DFT results

We ran PBEsol on rutile-phase TiO$_2$ ((110) film at -2% biaxial strain, space group Imma, the ideal rutile cell's axes a ≤ b, single domain at 0 K and fixed strain) (remark: the same calculation in r2SCAN+rVV10 missed its lab check; undoped rutile TiO2 comes out much too soft) and found that its out-of-plane dielectric constant between fields of ±1 MV/cm is 114, its out-of-plane induced polarization at 1 MV/cm is 10.02 μC/cm2 and its electrostatic energy density stored at 1 MV/cm along the film normal is 5.28 J/cm³.